Simulation summary

Al(C2H5)2(CH3)* on Al-terminated Al3Ta(110); rev-vdW-DF2 (remark: this method missed its lab check on binding energies); harmonic Gibbs free energy of adsorption at 10 Pa and 200 °C 0.20 eV; harmonic Gibbs free energy of adsorption at 10 Pa and 300 °C 0.52 eV; harmonic Gibbs free energy of adsorption at 10 Pa and 400 °C 0.83 eV
amorphous SiO2 with 2.1 OSiMe3 and 2.1 OH per nm², C atom (in CH2O2; bonded to H and 2 O, and to C of the surface) of reacted HCOOH (turned into C2H5O2 (with CH3 from the slab, on Si)), areal coverage of 0.69 per square nanometer; PBEsol ΔSCF on r2SCAN+rVV10 geometries (remark: its lab check passed, but had no case like this; one small patch, and a learned potential made the glass; the surface is metastable, as it has a lower form; other products may be lower); C 1s BE (vs. E_vac of the adsorbate-free surface, one-point calibration to experiment) 292.56 eV
gaseous Co(MeCp)H, name: hydrido(methylcyclopentadienyl)cobalt; ωB97M-V//ωB97X-D3(BJ) (remark: spin-contaminated); C 2p AO contribution to the ionized MO (vertical ionization) 76 %; Co 3d AO contribution to the ionized MO (vertical ionization) 9 %; Co 4s AO contribution to the ionized MO (vertical ionization) 7 %; H 1s AO contribution to the ionized MO (vertical ionization) 6 %; rms radius of the hole orbital for vertical ionization 2.0 Å
gallium zinc oxide (amorphous, 5 Ga per 1 Zn), Ga atom (bonded to 4 O; 3.62 Å from the defect) at interstitial H (charge -1; as a hydroxyl; nearest metals Zn at 2.4 Å, Ga at 2.4 Å, Ga at 2.9 Å, Ga at 3.1 Å and Ga at 3.6 Å); DFT-r2SCAN (remark: not checked against measurements; a learned potential made the glass; metals trap two of the electrons, and in HSE06 such forms are almost never as stable as charge +1; includes a lasting rearrangement of the glass; without the cell's charged background, about 0.2 eV higher per unit of positive charge; with the core hole its sign may differ); Ga 1s binding energy shift without final-state effects, relative to the Ga average in the defect-free film -0.20 eV; Ga 1s binding energy shift in the initial-state approximation, relative to the same atom without the defect -0.33 eV
ZrI4 on an otherwise clean Cu(111) surface, intact molecule, surface coverage 1.14 nm^-2; r2SCAN+rVV10; d_min(Zr_ads-Cu_surf) 2.40 Å; d_min(I_ads-Cu_surf) 2.70 Å; largest Δr(I–Zr) upon adsorption 0.251 Å
amorphous InGaZnO4, Ga atom (with a share of the trapped electrons; neighbours O at 1.84, 1.87 and 1.88 Å; nearest metal In at 2.63 Å; 5.1 Å from the defect) at interstitial H (charge -1; as a hydroxyl; nearest metals Zn at 2.3 Å, Ga at 2.3 Å, In at 2.6 Å, Ga at 2.7 Å and Ga at 3.2 Å); DFT-r2SCAN (remark: such values missed their lab check; a learned potential made the glass; it may ionize in a larger cell; metals trap two of the electrons, and in HSE06 such forms are almost never as stable as charge +1; includes a lasting rearrangement of the glass; the sign means little, as η is near 1); ⁷¹Ga quadrupole coupling C_Q (eQV_zz/h) 7.0 MHz; quadrupole asymmetry parameter η 0.98
4H-SiC(0001), with one OH on each top Si atom, etch step (*C)3Si(OH) + HF(g) → (*C)2SiF(OH) + *CH (HF breaking the Si-C back bond), 0.98 nm² cell; HSE06-D3(BJ)//r2SCAN+rVV10 with a ωB97M-V cluster correction (remark: not checked against measurements; on the hexagonally stacked one of this polytype's two terraces); energy of adsorption before reaction (negative = favourable) -0.43 eV; product energy relative to the separated reactants 1.52 eV
atomic N adsorbed on fluorinated monoclinic HfO2(-111), with 18.3 F per nm², surface concentration 0.76E14 cm-2; r2SCAN+rVV10 (remark: the surface is metastable, as it has a lower form; a bond of the surface opens); adsorbate net charge from Bader analysis -0.47 e; adsorption-induced vacuum level shift -0.60 eV; adsorbate spin magnetic moment from Hirshfeld partitioning (absolute value) 0.65 Bohr magnetons